Compound; Symmetry; Method; Result
NaLi2Ba3Ag2Po2Te6; Cmm2; r2SCAN+rVV10; calculated band gap 0.00 eV
Ta8MoGa2Ge(101) slab; Cccm; r²SCAN; WF 3.95 eV
TiRu2Be; Fm-3m; r²SCAN; calculated band gap 0.00 eV
BaSi(PO4)2; C2/m; HSE06; calculated min. direct gap 7.47 eV